{"compound": "H at an interstitial site near the interface between (11-20)-oriented 4H-SiC and its SiO2 overlayer", "system": "within amorphous SiO2, 0.1 Å off interface 1, attached to 1 C in charge state q = +1, to 2 Si in charge state q = -1", "method": "HSE06", "remark": "one site in one model; this method missed its lab check", "E(+1/0) − EV in terms of the 4H-SiC valence band edge [eV]": 2.01, "energy of the 4H-SiC CBM above the +1/0 transition level [eV]": 1.13, "(+1/0) charge transition level above the VBM of amorphous SiO2 [eV]": 4.41, "EC − Et (+1/0, a-SiO2) [eV]": 3.06}